Calculated properties

1. bare CoO(100), top Co atom (originally bonded to 5 O) carrying 1 acac (the surface has 1 H on its O atoms), 1.42 nm² cell: r2SCAN+rVV10 Bader net atomic charge (NAC) of Co 1.35 e, Σq_Bader over the ligands -0.75 e, outward relaxation of the Co atom 0.10 angstrom, minimum bond length of the Co atom to the surface 2.10 angstrom, number of bonds anchoring the cobalt atom to the surface that remain 4
2. Fe_In + H near the a-Al$_2$O$_3$/bixbyite-In$_2$O$_3$(001) interface, 3.7 Å deep in bixbyite-phase In$_2$O$_3$, relative to interface 1: HSE (remark: one site in one model; this method missed its lab check) isotropic Fe-57 hyperfine coupling constant of the atom with the largest spin density, charge state +1 -24.5 MHz
3. SiCl4 adsorbed on bare GaP(110), coverage 0.80 per nm², intact: r2SCAN+rVV10 (remark: this method missed its lab check; at best metastable, as a reacted form is lower in r2SCAN+rVV10) adsorption energy, defined as E(adsorbate/surface) − E(surface) − E(free adsorbate) -0.50 eV
4. alpha-Al2O3 (R-3c), Ir on Al's site, net spin 1 μB at charge -3 and 0 μB at charge -4: HSE06 + one-dimensional multiphonon theory (remark: one charge is never the lowest (negative U); an unsure charge correction; one vibration describes it poorly; the repulsion is overstated; such values missed their lab check badly, and real capture can be far faster) direct nonradiative multiphonon electron capture cross section at T = 300 K, initial charge state -3 9.9e-19 cm², direct nonradiative multiphonon electron capture cross section at T = 150 K, initial charge state -3 2.8e-20 cm², direct nonradiative multiphonon electron capture cross section at T = 450 K, initial charge state -3 4.8e-18 cm², C$_n$ (300 K, direct multiphonon capture, defect charge q = -3 before capture) 1.9e-11 cm³/s, activation energy of the electron capture cross-section near 300 K, charge state -3 0.11 eV
5. Si DB backed by three O atoms near the Si$_{0.5}$Ge$_{0.5}$(001)/SiO$_2$ interface, Si$_{0.5}$Ge$_{0.5}$ strained to Si, 3.6 Å into the amorphous SiO2 from interface 2, total charge 0, reaction: Si• + HCl → Si-Cl + H: r²SCAN (remark: one path at one site in one model; an end point may not be fully relaxed; not checked against measurements) forward reaction barrier 0.36 eV, activation energy of the reverse reaction 0.73 eV, reaction energy (negative = exothermic) -0.37 eV
6. amorphous Si$_{44}$N$_{62}$H$_{26}$ (a model of SiN:H at 20 at.% H concentration), reaction Si-N + H2O → Si-OH + H-N of one molecule with one Si-N bond, at a typical 1.76 Å bond making Si–N–Si angles of 120° and 122°, target Si bonded to 4 N, leaving N to 3 Si: PBE0-D3(BJ) on r2SCAN+rVV10 geometries (remark: the glass is a bond-switching model; the attacked bond doesn't fully break) calculated zone-center band gap of the transition-state supercell 6.10 eV, calculated zone-centre energy gap of the cell at the product geometry 5.91 eV
7. non-crystalline In–Ga–Zn oxide with [In]:[Ga]:[Zn] = 1:3:6, O atom (bonded to 1 Ga and 2 Zn; 1.82 Å from the defect) at an O vacancy holding two H (charge +2; as one H on metal and a hydroxyl; the missing O was bonded to 1 Ga and 3 Zn; nearest metals Ga at 1.7 Å, Zn at 2.0 Å, Zn at 2.1 Å, Zn at 2.4 Å and Ga at 3.3 Å): LAK on r2SCAN geometries (remark: such values missed their lab check; a learned potential made the glass; includes a lasting rearrangement of the glass; the sign means little, as η is near 1) C_Q(¹⁷O) -3.47 MHz
8. rhombohedral IGZO (ZnInGaO$_4$) (R3m, rhombohedral), W-for-Ga substitution, ordered structure, charge state +3, phonon-carrier scattering neglected, defect concentration 1×10²⁰ cm⁻³, directionally averaged: PBEsol (partly with r2SCAN force constants) + T-matrix and Boltzmann transport (remark: the same calculation in r2SCAN missed its lab check on dopants that give free carriers; the defect's scattering is probably a little low; the real, disordered material conducts heat much less well) lattice thermal conductivity (T = 300 K, boundary mean free path Λ$_b$ = 20 nm) 4.22 W/mK, lattice thermal conductivity (T = 300 K, boundary mean free path Λ$_b$ = 100 nm) 6.78 W/mK, lattice thermal conductivity (T = 300 K, boundary mean free path Λ$_b$ = 1000 nm) 11.2 W/mK
9. clean Ru(0001) surface versus an a-InGaZnO$_4$ surface with 6.9 OH groups per nm², initial uptake of tricarbonyl(trimethylenemethane)ruthenium with no inhibitor, p$_{precursor}$ = 10 Pa: transition-state theory on optB88-vdW//r2SCAN+rVV10 (no better than guessing on published processes) (remark: r2SCAN+rVV10 missed its lab check on sticking probabilities; first steps on ideal surfaces, not a film's selectivity; one patch of a glass that a learned potential made; the limits are for a further step that takes 1 s or no time; the slab has a lower form; this approach missed its lab check on selectivity; uptake on InGaZnO4 may be too low; uptake on Ru(0001) may be too high) lower bound on the uptake rate on Ru(0001) relative to that on InGaZnO$_4$ at 150 °C, as log10 7.4, lower bound on the uptake rate on Ru(0001) relative to that on InGaZnO$_4$ at 250 °C, as log10 6.9, lower bound on the uptake rate on Ru(0001) relative to that on InGaZnO$_4$ at 350 °C, as log10 6.5, maximum log10 ratio of uptake rates, Ru(0001) over InGaZnO$_4$, at 150 °C (upper bound) 8.6, maximum log10 ratio of uptake rates, Ru(0001) over InGaZnO$_4$, at 250 °C (upper bound) 10.3, maximum log10 ratio of uptake rates, Ru(0001) over InGaZnO$_4$, at 350 °C (upper bound) 9.8
10. gas-phase reaction Si(CH3)3(OCH(CH2N(CH3)2)(CH3)) → CH3N(CH3)CH2C(CH3)O + SiH(CH3)3: ωB97M-V//PBE0-D3(BJ) (remark: this method missed its lab check on main-group barriers) ΔH‡(298 K), single step 288.6 kJ/mol
11. splitting of chemisorbed AlCl2I into adsorbed AlCl2 and an iodine adatom on Al-terminated Al3Ta(110): optB88-vdW//rev-vdW-DF2 (remark: this method puts whole depositions too far uphill) energy change of the surface reaction, each species adsorbed on its own 0.36 eV
12. 3C-carborundum (F-43m, cubic), Si self-interstitial, 3C polytype, charge +1, spin 1/2, about Cs symmetry, nucleus: C with 4 Si at 1.80 to 1.89 Å, 4.01 Å from the atom with the most spin: HSE (remark: this charge is never the stable one; the state is in doubt) A$_{iso}$(¹³C) 23.5 MHz, anisotropic ¹³C HFC A$_{aniso}$ (A∥ = A$_{iso}$ + 2A_aniso) 1.34 MHz, Voronoi spin population of the atom 0.014 electrons, site-projected net spin of s character (PAW sphere) 0.003 electrons, local p-channel spin population (PAW-sphere projection) 0.007 electrons